DFT results

amorphous Si3N4 with 4.3 F and 4.3 NH per nm², reaction Ru(dmbd)(CO)3 → RuC9H10O3* (in which the surface's Si-N bond parts; Ru(dmbd)(CO)3 = tricarbonyl(2,3-dimethylbutadiene)ruthenium), 1.16 nm² cell by ωB97M-V//r2SCAN+rVV10 (remark: not checked against measurements; its edge-sharing tetrahedra may be unusually reactive; one patch of a glass that a learned potential made; the slab has a lower form) → reaction energy (from the separated reactants to the adsorbed products) -0.32 eV
amorphous MoO3 with an OH density of 4.1 nm⁻², as a model of native Mo oxide, reaction [C5H4N]H* + HfCl4 → [C5H4N]HfCl3* + HCl at a full inhibitor layer of pyridine (bound by pyridine → C5H4N* + H*; 2.0 per nm²), less one molecule per cell,, A = 1.46 nm² per cell by rev-vdW-DF2//r2SCAN+rVV10 (remark: not checked against measurements; one patch of a glass that a learned potential made) → reaction energy (from the separated reactants to the adsorbed products) 0.48 eV
clean Pt(111), reaction C2H3O2* + H2O → AcOH + OH* at a full inhibitor layer of acetic acid (bound by AcOH → C2H3O2* + ½ H2; 7.2 per nm²), A = 1.67 nm² per cell by RPBE//r2SCAN+rVV10 (remark: r2SCAN+rVV10 missed its lab check on layers' densities and losses) → reaction energy (from the separated reactants to the adsorbed products) -0.37 eV, reaction energy (from the separated reactants to the separated products) -0.20 eV, desorption energy of the gaseous product 0.17 eV
clean (100) surface of TiN, reaction Ru(tmm)(CO)3 → Ru(tmm)(CO)2* + CO* (Ru(tmm)(CO)3 = tricarbonyl(trimethylenemethane)ruthenium) at a full inhibitor layer of 1,3-dimethylimidazol-2-ylidene (bound by IMe → C5H7N2* + ½ H2; 3.4 per nm²), A = 1.78 nm² per cell by r2SCAN+rVV10 (remark: not checked against measurements; a product has no bond to the surface, and might desorb; its electronic state is in doubt) → reaction energy (from the separated reactants to the adsorbed products) -0.17 eV
amorphous HfO2 surface bearing 6.7 OH groups per nm², reaction C3H7O* + H2O → iPrOH + OH* at a full inhibitor layer of isopropanol (bound by iPrOH + OH* → C3H7O* + H2O; 5.0 per nm²), A = 1.19 nm² per cell by HSE06-D3(BJ)//r2SCAN+rVV10 (remark: r2SCAN+rVV10 missed its lab check on layers' densities and losses; one patch of a glass that a learned potential made; other bonds change too; the product isn't quite the equation's) → reaction energy (from the separated reactants to the separated products) 0.15 eV
bare c-TaN(100) (distorted), reaction Ru(acac)3 → Ru(acac)2* + acac* (Ru(acac)3 = tris(acetylacetonato)ruthenium), A = 1.54 nm² per cell by rev-vdW-DF2//r2SCAN+rVV10 (remark: not checked against measurements; a structure isn't fully relaxed; its electronic state is in doubt; the ideal slab's distortion is peculiar to this cell) → reaction energy (from the separated reactants to the adsorbed products, with the surface annealed) -7.47 eV
clean Cu(111), reaction HfCp(NMe2)3 → C11H22HfN3* + H* (by C-H scission; HfCp(NMe2)3 = (cyclopentadienyl)tris(dimethylamido)hafnium) at a full inhibitor layer of thiophene (bound by thiophene → C4H3S* + ½ H2; 4.7 per nm²), less one molecule per cell,, A = 1.48 nm² per cell by rev-vdW-DF2//r2SCAN+rVV10 (remark: not checked against measurements; a product has no bond to the surface, and might desorb) → reaction energy (from the separated reactants to the adsorbed products) 0.19 eV
Si0.5Ge0.5(100)-(2×1), with one H on each dimer atom, reaction Si-H* + MoOCl4 → Si-Cl* + MoHOCl3, 1.22 nm² cell by rev-vdW-DF2//r2SCAN+rVV10 (remark: not checked against measurements; one random arrangement of the alloy) → reaction energy (from the separated reactants to the adsorbed products) -0.41 eV, reaction energy (from the separated reactants to the separated products) -0.21 eV, desorption energy of the gaseous product 0.19 eV
clean W(110), reaction C4H11OSi* → CH3* + C3H8OSi* at a full inhibitor layer of methoxytrimethylsilane (bound by SiMe3(OMe) → SiC4H11O* + ½ H2; 2.7 per nm²), A = 1.48 nm² per cell by RPBE//r2SCAN+rVV10 (remark: r2SCAN+rVV10 missed its lab check on layers' densities and losses; other bonds change too; some of the layer's molecules broke further as it was packed; the products may lie far above their lowest places) → reaction energy (to the adsorbed products) -1.00 eV
bare Si-Co-Si-terminated CoSi2(111) surface, reaction RuO4 → RuO3* + O* (with further changes of bonds), A = 1.10 nm² per cell by rev-vdW-DF2//r2SCAN+rVV10 (remark: not checked against measurements; other bonds change too) → reaction energy (from the separated reactants to the adsorbed products) -6.90 eV
amorphous SiO2 surface bearing 4.1 OH groups per nm², reaction O-[C4H12NSi]* + Mo(NMe2)4 → O-Mo(NMe2)3* + [C4H12NSi]NMe2 (Mo(NMe2)4 = tetrakis(dimethylamido)molybdenum) at a full inhibitor layer of bis(dimethylamino)dimethylsilane (bound by SiMe2(NMe2)2 + H* → SiC4H12N* + C2H7N; 2.1 per nm²), A = 1.45 nm² per cell by r2SCAN+rVV10 (remark: not checked against measurements; one patch of a glass that a learned potential made; the slab has a lower form) → reaction energy (from the separated reactants to the separated products) 0.39 eV
bare Ru(0001), reaction HfCl4 → HfCl3* + Cl* at a full inhibitor layer of 1,3-diisopropylimidazol-2-ylidene (bound by IiPr → C9H15N2* + ½ H2; 1.9 per nm²), 1.57 nm² cell by rev-vdW-DF2//r2SCAN+rVV10 (remark: not checked against measurements; the inhibitors move aside, over an unknown barrier) → reaction energy (from the separated reactants to the adsorbed products) -0.46 eV